Within rev-vdW-DF2, a bilayer of α-In2Se3-type Ga2Se3 (fourfold side down) in AbBcA CaAbC stacking (stacking notation starts at the bottom, capitals mark anions) (remark: not checked against measurements; rough, as the gap is nearly or fully closed; sensitive to the choice of valence shells) is found to have an energy relative to AbBcA BcCaB stacking of 9.8 meV per unit cell and an interlayer spacing between the facing atomic planes of 3.208 Å.